Simulation summary

Compound & Symmetry & System & measured & Method & Remark & Result \\
\hline
CsTi2W8Si20N40 & Pm & - & - & r2SCAN & the magnetic order is undecided & max. atomic moment 0.09 Bohr magnetons; magnetisation μ0M 0.01 T; magnitude of the spin polarization at the Fermi level 0.00 % \\
Tl2Ba5F12 & R-3m & (0001) surface & - & r2SCAN+rVV10 & - & ionization energy 6.04 eV \\
SiC & Pbam & - & SiC (hexagonal, P63mc): density = 3.21 g/cm³ (293 K); SiC (phase not stated): cohesive energy = 283 kcal/mol (heat of vaporization) & r2SCAN & - & mass density 3.19 g/cm3; decomposition energy (negative if stable) 32 meV per atom; E_coh 6.41 eV atom⁻¹ \\
Mg3Co8InB8 & P-1 & - & - & r2SCAN & - & max. atomic moment 1.00 Bohr magnetons; magnetisation μ0M 0.00 T; magnitude of the spin polarization at the Fermi level 0.00 %; energy of the lowest non-ferromagnetic order relative to the ferromagnetic state -18 meV per magnetic atom \\
orthorhombic BeMg9 & Pmmn, #59 & (511) facet & - & r2SCAN & - & surface energy σ 0.69 J m⁻² \\
monoclinic Ga2Pt3Si4 & C2/m, #12 & - & - & r2SCAN & - & formation energy per atom -0.55 eV atom⁻¹ \\
tetragonal NaPd2Si2 & I4/mmm, #139 & - & - & r2SCAN & - & mass density 5.72 g/cm3; decomposition energy (negative if stable) 25 meV per atom; E_coh 4.21 eV atom⁻¹; Fermi-level density of states 0.38 per eV per atom \\
alpha-FSY & P4/nmm, #129 & - & - & r2SCAN & - & bulk modulus B0 114 GPa \\